* N transport along the coincidence interface of Cu(111) with Ti(0001), 4:3 coincidence cell, rotation angle 30°, Ti strained by -0.6% and -0.6%: RPBE (remark: the same calculation in r2SCAN missed its lab check; an idealized interface; metastable, as the host can rebuild around the defect; the defect probably lies lower away from the interface) solute segregation energy from the preferred site in bulk copper (negative for binding) -3.80 eV
* P diffusion along the coincidence interface of Cu(111) with bcc Ta(110), 14:10 coincidence cell, rotation angle 10.2°, Ta strained by 3.1% and -2.7%: GGA-PBEsol (remark: the same calculation in r2SCAN missed its lab check; an idealized interface) solute segregation energy from the preferred site in bulk copper (negative for binding) -0.65 eV
* Ag diffusion along the coincidence interface of Cu(111) with β-Si3N4(0001), matched at 9:1 surface cells, rotated by 0°, Si3N4 strained by -0.3% and -0.3%: r²SCAN (remark: this method missed its lab check; an idealized interface) solute segregation energy from the preferred site in bulk copper (negative for binding) -0.29 eV
* H diffusion along the Σ5 (001) twist grain boundary in fcc Cu: GGA-PBEsol (remark: the same calculation in r2SCAN missed its lab check) solute segregation energy from the preferred site in bulk copper (negative for binding) -0.14 eV
* H diffusion along the coincidence interface of Cu(111) with two sheets of graphene, near-coincidence match of 12:13 surface cells, in-plane rotation 16.1°, misfit accommodated by straining graphene -1.5% and -1.5%: rev-vdW-DF2 (remark: the same calculation in r2SCAN missed its lab check; an idealized interface) solute segregation energy from the preferred site in bulk copper (negative for binding) -0.61 eV
* Sn transport along the coincidence interface of Cu(111) with Ru(0001), 13:12 coincidence cell, rotation angle 16.1°, Ru strained by -2.7% and -2.7%: GGA-PBEsol (remark: the same calculation in r2SCAN missed its lab check; an idealized interface) solute segregation energy from the preferred site in bulk copper (negative for binding) -0.43 eV